Computed values

At the DFT (r2SCAN) level, RhCdAgF<sub>6</sub> in #102 shows an ab-plane hole mass of 13 m0 and a c-axis hole effective mass of 7.2 m0.
At the DFT (r2SCAN) level, GaMgF<sub>5</sub> in #71 shows a c-axis hole effective mass of 2.5 m0, a hole effective mass along b of 3.1 m0 and a m*<sub>h</sub>,a of 8.1 m0.
At the DFT (r2SCAN) level, LaO<sub>2</sub>H<sub>2</sub>F in #11 shows a hole effective mass along b of 1.6 m0, an effective mass of holes at 15° to the c-axis of 3.0 m0 and an effective hole mass along a direction tilted 15° from the normal to the b–c plane of 7.4 m0.
At the DFT (r2SCAN) level, ScAs<sub>3</sub>O<sub>9</sub> in #9 shows an effective hole mass along a direction tilted 9° from the normal to the b–c plane of 2.7 m0, an effective mass of holes at 9° to the c-axis of 11 m0 and a hole effective mass along b of 19 m0.
According to r2SCAN+rVV10, Sr<sub>2</sub>SiS<sub>4</sub> in #62 has a hole effective mass along b of 1.2 m0, a c-axis hole effective mass of 1.3 m0 and a m*<sub>h</sub>,a of 9.6 m0.
At the DFT (r2SCAN) level, KHS3 in P21 shows an effective hole mass along a direction tilted 4° from the normal to the b–c plane of 0.77 m0, a hole effective mass along b of 3.7 m0 and an effective mass of holes at 4° to the c-axis of 7.9 m0.
According to r2SCAN+rVV10, CuCs<sub>2</sub>Cl<sub>3</sub> in #15 has an effective mass of holes in the [101] direction of 7.6 m0 and a hole effective mass along b of 24 m0.
At the r2SCAN+U+rVV10 level, TlWOCl4 in C2/m shows an effective mass of holes at an angle of 19° to [10−1] of 1.2 m0, an effective mass of holes at an angle of 8° to [101] of 2.6 m0 and a hole effective mass along b of 2.7 m0.
According to DFT (r2SCAN), Pa<sub>2</sub>AgLiS<sub>6</sub> in #146 has an ab-plane hole mass of 2.1 m0 and a c-axis hole effective mass of 1.4 m0.
According to DFT (r2SCAN), PtPbTeO<sub>6</sub> in #163 has an ab-plane hole mass of 3.6 m0 and a c-axis hole effective mass of 1.5 m0.
At the DFT (r2SCAN) level, ZrPbSr<sub>2</sub>O<sub>6</sub> in #14 shows a m*<sub>h</sub>,a of 2.5 m0, a hole effective mass along b of 2.6 m0 and a hole effective mass perpendicular to the ab plane of 3.8 m0.
According to r2SCAN+rVV10, KSrBi in Pnma has a m*<sub>h</sub>,a of 1.3 m0, a hole effective mass along b of 3.7 m0 and a c-axis hole effective mass of 4.3 m0.